Calculated properties

Q: What does r²SCAN give for the (011) surface plane of titanium antimonide (Ti3Sb) (Cmme)?
A: The work function is 3.9 eV.

Task: estimate the r²SCAN result for the (101) surface plane of lanthanum copper silicide (LaCu2Si2) (I4/mmm).
Answer: work function 2.5 eV

Task: estimate the r²SCAN result for the (2-1-11) surface of FeCo2Pd6 (P-31m).
Answer: work function 4.9 eV

Q: What does r2SCAN+rVV10 give for the (001) surface plane of niobium carbide (Nb4C3) (C2/c)?
A: The work function is 3.9 eV.

Task: estimate the r²SCAN result for the (20-1) surface plane of iron chromium sulfide (FeCr2S4) (C2/m).
Answer: work function 5.0 eV

Task: estimate the r²SCAN result for the (110) surface of ScTiAl4 (F-43m).
Answer: work function 4.4 eV

Task: estimate the r²SCAN result for the (111) surface of Zr2Ni2Sn (P4/mbm) (no spin).
Answer: work function 3.9 eV

Task: estimate the r²SCAN result for Ti3BN(100) (Pnma).
Answer: work function 3.4 eV